formula  space group  system  method  remark  result
Ba2SrHf3O9  Amm2  on the lattice of Ba2SrTi3O9  PBE  doubtful  hole mass (harmonic mean over directions) 1.105 m_e
cesium sodium indium chloride  Fm-3m, cubic  +1.6% (001) biaxial strain, out-of-plane dimension fixed  optB88-vdW  doubtful  hole mass (harmonic mean over directions) 1.715 m_e
AuAlSe2  Pmn2_1, orthorhombic  +2.4% strain applied along the [100] axis  PBE+D3(BJ)  -  hole mass (harmonic mean over directions) 0.267 m_e; energy relative to the unstrained cell 2.963 meV/atom; uniaxial stress, positive in tension 1.705 GPa
orthorhombic strontium hydride  -  -  PBE  -  hole mass (harmonic mean over directions) 3.692 m_e